DFT-PBEsol run on indium gallium zinc oxide (R3m), Ba incorporated on the In sublattice, ordered model, q = -1 (remark: its small supercell probably lowers the symmetry) finished: on-site spring constant k_min of barium in the most compliant direction = 5.2 eV/Å², intermediate principal value of the onsite force-constant tensor Φii of the barium atom = 13.7 eV/Å², Ba self-force constant along the stiffest principal axis = 13.7 eV/Å²